| Formula | Symmetry | Case | Method | Remark | Arrhenius activation energy at 300 °C of the net-transport (not tracer) diffusivity of La (along c) [eV] | Log10 of the net-transport (not tracer) diffusivity of La in cm²/s at 100 °C (along c) | Log10 of the net-transport (not tracer) diffusivity of La in cm²/s at 300 °C (along c) | Log10 of the net-transport (not tracer) diffusivity of La in cm²/s at 400 °C (along c) |
|---|---|---|---|---|---|---|---|---|
| tetragonal LaSi$_2$ (lanthanum silicide) | I4$_1$/amd, #141 | 0.2 at.% excess Si | PBEsol + transition-state theory with r2SCAN vibrations | the same calculation in r2SCAN missed its lab check on diffusion in compounds; leaves out a mechanism that could be faster; a lower path may exist | 3.50 | -49.1 | -32.6 | -28.0 |